| crystal | case | theory | remark | dissociation energy D_0 [eV] |
|---|---|---|---|---|
| gas-phase dissociation CHF=CH⁺ (rearranged) → C2H2⁺ + F | parent molecule: 2-fluorovinyl radical | ωB97M-V//ωB97X-D3(BJ) | not checked against measurements | 4.61 |
| the gas-phase dissociation In(CF3)3⁺ → In(CF3)2⁺ + CF3 | - | ωB97M-V//ωB97X-D3(BJ) | not checked against measurements | 0.40 |
| gas-phase dissociation Ti(NH2)(NMe2)⁻ → Ti(NH2) + NMe2⁻ | - | ωB97M-V//ωB97X-D3(BJ) | not checked against measurements | 3.40 |
| loss of SiH3 from gas-phase Rh(SiH3)(CO)4⁺ to form Rh(CO)4⁺ | - | ωB97M-V//ωB97X-D3(BJ) | not checked against measurements | 1.34 |
| the gas-phase dissociation TeO2⁺ → TeO + O⁺ | - | ωB97M-V//ωB97X-D3(BJ) | not checked against measurements | 6.65 |
| gas-phase dissociation GaMe(NMe2)⁺ → GaMe + NMe2⁺ | - | ωB97M-V//ωB97X-D3(BJ) | not checked against measurements; a ground state's spin is unsure; the ion is taken intact, though it has a lower isomer | 4.21 |
| gas-phase fragmentation [RuH2(CO)2]⁺ (rearranged structure) → H⁺ + RuH(CO)2 | - | ωB97M-V//ωB97X-D3(BJ) | not checked against measurements | 8.40 |
| gas-phase dissociation MoCl5(NMe3)⁻ → MoCl4(NMe3)⁻ + Cl | - | ωB97M-V//ωB97X-D3(BJ) | not checked against measurements; far from the other functionals | 2.84 |
| loss of H⁺ from gas-phase IrHF⁺ leaving neutral IrF | - | ωB97M-V//ωB97X-D3(BJ) | not checked against measurements; includes a large, rough spin-orbit shift | 6.91 |
| gas-phase dissociation C6F12O⁻ → (CF3)2CFCO⁻ (as loosely held pieces) + C2F5 | parent molecule: perfluoro(2-methyl-3-pentanone) | ωB97M-V//ωB97X-D3(BJ) | not checked against measurements | 2.38 |
| gas-phase dissociation InMe2(SiCl3)⁺ → InMe(SiCl3) + CH3⁺ | - | ωB97M-V//ωB97X-D3(BJ) | not checked against measurements | 4.20 |
| gas-phase dissociation TiCp⁺ → Ti + Cp⁺ | - | ωB97M-V//ωB97X-D3(BJ) | not checked against measurements; a ground state's spin is unsure | 6.29 |
| gas-phase dissociation ZnMe(OCH2CF3)⁺ → ZnMe⁺ + OCH2CF3 | - | ωB97M-V//ωB97X-D3(BJ) | not checked against measurements | 1.59 |
| I⁻ formation from gas-phase SiBrI⁻ by neutral loss of SiBr | - | ωB97M-V//ωB97X-D3(BJ) | not checked against measurements | 1.49 |
| the gas-phase dissociation AsFBr2⁺ → AsFBr + Br⁺ | - | ωB97M-V//ωB97X-D3(BJ) | not checked against measurements | 4.02 |
| CH2FO⁺(g) dissociating from its rearranged geometry to HCHO⁺(g) and F(g) | parent molecule: fluoromethoxy radical | ωB97M-V//ωB97X-D3(BJ) | not checked against measurements | 5.46 |
| gas-phase fragmentation of the CClBrI2⁻ anion to CBrI2⁻ and atomic chlorine | - | ωB97M-V//ωB97X-D3(BJ) | not checked against measurements | 2.36 |
| formation of CHFCl⁻ and I from the weakly bound fragment complex CHFClI⁻ in the gas phase | - | ωB97M-V//ωB97X-D3(BJ) | not checked against measurements | 2.18 |
| gas-phase dissociation ZnCl(NEt2)⁻ → ZnCl + NEt2⁻ | - | ωB97M-V//ωB97X-D3(BJ) | not checked against measurements | 2.71 |
| removal of one neutral chlorine atom from SnCl3I⁺ in vacuum to leave SnCl2I⁺ | - | ωB97M-V//ωB97X-D3(BJ) | not checked against measurements | 1.95 |
| gas-phase dissociation WO2(NEtMe)2⁻ → WO(NEtMe)2⁻ + O | - | ωB97M-V//ωB97X-D3(BJ) | not checked against measurements | 7.33 |
| loss of H⁺ from gas-phase WO2H2⁺ leaving neutral WO2H | - | ωB97M-V//ωB97X-D3(BJ) | not checked against measurements | 5.17 |
| loss of O⁺ from gas-phase RuO2Br⁺ leaving neutral RuOBr | - | ωB97M-V//ωB97X-D3(BJ) | not checked against measurements; unsure, as CCSD(T) disagrees; a ground state's spin is unsure | 8.01 |
| the gas-phase dissociation (SiMe2OMe)2O⁻ (in loosely held pieces) → CH3Si(O)(CH3)OSi(CH3)2OCH3 + CH3⁻ | parent molecule: 1,3-dimethoxytetramethyldisiloxane | ωB97M-V//ωB97X-D3(BJ) | not checked against measurements; the ion is at best metastable | 3.51 |
| gas-phase decomposition of the Nb(OH)2⁻ anion to OH⁻ and neutral Nb(OH) | - | ωB97M-V//ωB97X-D3(BJ) | not checked against measurements | 4.32 |
| removal of one neutral fluorine atom from SeHF⁺ in vacuum to leave SeH⁺ | - | ωB97M-V//ωB97X-D3(BJ) | not checked against measurements | 3.23 |
| gas-phase dissociation SiH2(iPr)⁻ → SiH(iPr)⁻ + H | - | ωB97M-V//ωB97X-D3(BJ) | not checked against measurements | 3.34 |
| gas-phase dissociation of the loosely bound SiCl2(OH2)⁻ complex into SiCl2⁻ and H2O | - | ωB97M-V//ωB97X-D3(BJ) | not checked against measurements | 0.41 |
| removal of one neutral hydrogen atom from HfHF⁺ in vacuum to leave HfF⁺ | - | ωB97M-V//ωB97X-D3(BJ) | not checked against measurements; spin-contaminated | 2.58 |
| gas-phase fragmentation reaction [SnH3(NCO)]⁺ → [NCO]⁺ + SnH3 | - | ωB97M-V//ωB97X-D3(BJ) | not checked against measurements | 5.45 |
| the gas-phase dissociation SnH3Me⁻ → SnH3⁻ + CH3 | - | ωB97M-V//ωB97X-D3(BJ) | not checked against measurements; the ion is at best metastable | 0.43 |
| the gas-phase dissociation CClI⁺ → CI⁺ + Cl | - | ωB97M-V//ωB97X-D3(BJ) | not checked against measurements | 3.42 |